First-principles data

* wurtzite AlN, B-Y pair (B_Al–Y_Al), charge -1, Cs symmetry, local vibrational mode: the highest of 3, mainly a stretch of N-B: r²SCAN ¹¹B→¹⁰B isotope shift of the harmonic frequency for the defect's B atom 27.9 1/cm, harmonic wavenumber shift Δν for ¹⁵N-for-¹⁴N substitution at one nitrogen atom 1.52 Å from the defect's boron -7.9 1/cm